Simulation summary

According to DFT (r2SCAN), CaMgAl in Imma has a modulus of rigidity of 33 GPa and an elastic modulus of 78 GPa.

According to DFT (r2SCAN), PrAuSn in P63mc has a modulus of rigidity of 42 GPa and an elastic modulus of 107 GPa.

According to DFT (PBEsol), Sr4CdTl3 in I4/mmm has a modulus of rigidity of 18 GPa and an elastic modulus of 46 GPa.

According to r2SCAN+rVV10, La3BiO7 in Cmcm has a modulus of rigidity of 65 GPa and an elastic modulus of 169 GPa.

According to DFT (r2SCAN), La4HfN5 in I4 has a modulus of rigidity of 68 GPa and an elastic modulus of 174 GPa.

According to DFT (r2SCAN), Ca4Os6O19 in I23 has a modulus of rigidity of 50 GPa and an elastic modulus of 133 GPa.

According to DFT (r2SCAN), VMo in Cmmm has a modulus of rigidity of 75 GPa and an elastic modulus of 203 GPa.

According to DFT (r2SCAN), Mn3Co4Ga in I4/mmm has a modulus of rigidity of 115 GPa and an elastic modulus of 290 GPa.